{"compound": "cubic Cu2ZrGa", "space_group": "Fm-3m, cubic", "method": "DFT (r2SCAN)", "net moment [μB per atom]": 0.00}
{"compound": "Ag4TeS5", "space_group": "P-1", "method": "r²SCAN+rVV10", "net moment [μB per atom]": 0.00}
{"compound": "tetragonal Cu2TeS", "space_group": "P-4m2, tetragonal", "method": "hybrid DFT (HSE06)", "net moment [μB per atom]": 0.00}
{"compound": "orthorhombic ZrNbP", "space_group": "Pnma, orthorhombic", "method": "DFT (r2SCAN)", "net moment [μB per atom]": 0.00}
{"compound": "BaMg2S3", "space_group": "Cmcm", "method": "r²SCAN+rVV10", "net moment [μB per atom]": 0.00}
{"compound": "orthorhombic Dy2Hg3Sn3", "space_group": "Pmmm, orthorhombic", "method": "DFT (r2SCAN)", "remark": "4f moments left out", "net moment [μB per atom]": 0.00}
{"compound": "monoclinic Mn3Pt7", "space_group": "C2/m, monoclinic", "method": "DFT (r2SCAN)", "net moment [μB per atom]": 0.00}
{"compound": "trigonal Mg3SeS2", "space_group": "P-3m1, trigonal", "method": "DFT (r2SCAN)", "net moment [μB per atom]": 0.00}